First-principles data

Compound  Space group  Functional  Result
Sr5Mg  P4/mmm  r2SCAN meta-GGA  mean Bader charge on strontium atoms 0.34 e; mean Bader charge on magnesium atoms -1.71 e
ordered Cs2K0.5Li0.5GaF6  R-3m  r2SCAN meta-GGA  mean Bader charge on cesium atoms 0.93 e; mean Bader charge on potassium atoms 0.89 e; mean Bader charge on lithium atoms 0.91 e; mean Bader charge on gallium atoms 2.17 e; mean Bader charge on fluorine atoms -0.82 e
potassium calcium iridium hydride KCaIrH6  F-43m  r2SCAN meta-GGA  mean Bader charge on potassium atoms 0.77 e; mean Bader charge on calcium atoms 1.59 e; mean Bader charge on iridium atoms 0.00 e; mean Bader charge on hydrogen atoms -0.39 e
HfZrMnRu intermetallic  P4mm  r2SCAN meta-GGA  mean Bader charge on hafnium atoms 1.25 e; mean Bader charge on zirconium atoms 1.27 e; mean Bader charge on manganese atoms -0.85 e; mean Bader charge on ruthenium atoms -1.66 e
MgPt2Au8 intermetallic  C2/m  r2SCAN meta-GGA  mean Bader charge on magnesium atoms 1.66 e; mean Bader charge on platinum atoms -0.11 e; mean Bader charge on gold atoms -0.18 e
cadmium selenite  P2_1/c  r2SCAN meta-GGA  mean Bader charge on cadmium atoms 1.42 e; mean Bader charge on selenium atoms 2.03 e; mean Bader charge on oxygen atoms -1.15 e
half-Heusler PdMnTe  -  r2SCAN meta-GGA  mean Bader charge on manganese atoms 1.00 e; mean Bader charge on palladium atoms -0.63 e; mean Bader charge on tellurium atoms -0.37 e
AlB12C2  Cm  r2SCAN meta-GGA  mean Bader charge on aluminum atoms 2.41 e; mean Bader charge on boron atoms 0.20 e; mean Bader charge on carbon atoms -2.43 e
MnCoP4O12  C2/c  r2SCAN+U  mean Bader charge on cobalt atoms 1.52 e; mean Bader charge on manganese atoms 1.65 e; mean Bader charge on phosphorus atoms 3.89 e; mean Bader charge on oxygen atoms -1.56 e
CaAg6Zn6 intermetallic  Immm  r2SCAN meta-GGA  mean Bader charge on calcium atoms 1.42 e; mean Bader charge on silver atoms -0.31 e; mean Bader charge on zinc atoms 0.07 e
titanium tetrafluoride  C2/c  r2SCAN+rVV10  mean Bader charge on titanium atoms 2.50 e; mean Bader charge on fluorine atoms -0.62 e
SrYAuSe3  Cmcm  r2SCAN+rVV10  mean Bader charge on strontium atoms 1.53 e; mean Bader charge on yttrium atoms 1.96 e; mean Bader charge on gold atoms -0.28 e; mean Bader charge on selenium atoms -1.07 e
barium copper phosphide BaCu2P4  Fddd  r2SCAN meta-GGA  mean Bader charge on barium atoms 1.39 e; mean Bader charge on copper atoms 0.23 e; mean Bader charge on phosphorus atoms -0.46 e
C6H15NO4  C2  r2SCAN+rVV10  mean Bader charge on carbon atoms 0.34 e; mean Bader charge on hydrogen atoms 0.20 e; mean Bader charge on oxygen atoms -0.97 e; mean Bader charge on nitrogen atoms -1.15 e
MgTiNi2Sb2  I-42d  r2SCAN meta-GGA  mean Bader charge on magnesium atoms 1.62 e; mean Bader charge on titanium atoms 1.41 e; mean Bader charge on nickel atoms -0.90 e; mean Bader charge on antimony atoms -0.61 e
calcium nitride CaN  C2/m  r2SCAN meta-GGA  mean Bader charge on calcium atoms 1.40 e; mean Bader charge on nitrogen atoms -1.40 e
barium silver zirconium sulfide BaAg2ZrS4  I222  r2SCAN+rVV10  mean Bader charge on silver atoms 0.36 e; mean Bader charge on barium atoms 1.53 e; mean Bader charge on zirconium atoms 2.09 e; mean Bader charge on sulfur atoms -1.08 e
C13H10ClNO3S  P-1  r2SCAN+rVV10  mean Bader charge on carbon atoms 0.10 e; mean Bader charge on hydrogen atoms 0.13 e; mean Bader charge on oxygen atoms -1.32 e; mean Bader charge on nitrogen atoms -1.43 e; mean Bader charge on sulfur atoms 3.14 e; mean Bader charge on chlorine atoms -0.24 e
Y2PdCu2 intermetallic  C2/m  r2SCAN meta-GGA  mean Bader charge on yttrium atoms 1.62 e; mean Bader charge on palladium atoms -1.33 e; mean Bader charge on copper atoms -0.95 e
yttrium gold antimonide YAuSb  P6_3/mmc  r2SCAN meta-GGA  mean Bader charge on yttrium atoms 1.77 e; mean Bader charge on gold atoms -1.02 e; mean Bader charge on antimony atoms -0.75 e
CaLa3Cu4 intermetallic  P4/mmm  r2SCAN meta-GGA  mean Bader charge on calcium atoms 1.30 e; mean Bader charge on lanthanum atoms 1.19 e; mean Bader charge on copper atoms -1.22 e
TaPd5Zn  P4/mmm  r2SCAN meta-GGA  mean Bader charge on tantalum atoms 1.65 e; mean Bader charge on palladium atoms -0.41 e; mean Bader charge on zinc atoms 0.40 e
HfPd8In2 intermetallic  C2/m  r2SCAN meta-GGA  mean Bader charge on hafnium atoms 1.87 e; mean Bader charge on palladium atoms -0.41 e; mean Bader charge on indium atoms 0.72 e
ordered EuGe0.75Si0.25  Pmm2  r2SCAN meta-GGA  mean Bader charge on europium atoms 1.19 e; mean Bader charge on germanium atoms -1.21 e; mean Bader charge on silicon atoms -1.13 e